Simulation summary

formula  space group  functional  result
Sc$_2$Fe$_3$Ru intermetallic  P6$_3$/mmc, no. 194  DFT (r2SCAN)  V/N 15.1 Å³/atom
CsTlTe  C2/m  r2SCAN+rVV10  density-of-states mass of conduction electrons 0.93 m_e; N$_c$ at 300 K 2.3e+19 per cm³; E$_{CB2}$ − E$_{CB1}$ 0.57 eV; effective mass of holes 2.0 m_e; density-of-states mass m$_d$* for holes 6.0 m_e; N$_V$ (300 K) 3.6e+20 per cm³